Computed values

At the r2SCAN+rVV10 level, GdOHSe in P2_1/m, no. 11 shows a heat of formation of -2.17 eV per atom. At the r2SCAN level, Fe4BP in P4/mcc shows a heat of formation of -0.13 eV per atom. According to r2SCAN, W2AlLiO8 in P2, no. 3 has a heat of formation of -2.51 eV per atom. According to r2SCAN+U, Mn2Fe5O12 in P1 has a heat of formation of -1.62 eV per atom. According to r2SCAN+rVV10, Sr3Mn2O5(OH)2 in C2 has a heat of formation of -2.42 eV per atom. According to PBE, double perovskite ScCa2SbO6 has a heat of formation of -2.68 eV per atom. According to r2SCAN, Cr3VN in P4/mmm, no. 123 has a heat of formation of -0.46 eV per atom. According to r2SCAN, Ga5Mn5Li2 in P4/mmm, no. 123 has a heat of formation of -0.22 eV per atom. According to r2SCAN+U, TcMnNa2O4 in P2/m, no. 10 has a heat of formation of -1.90 eV per atom. According to r2SCAN, Mn4O5 in P2_1/m, no. 11 has a heat of formation of -2.00 eV per atom. According to r2SCAN, CuLi2N in Pna2_1, no. 33 has a heat of formation of -0.20 eV per atom. At the r2SCAN+U level, Mg3W2Cl12 in P-31m shows a heat of formation of -1.64 eV per atom.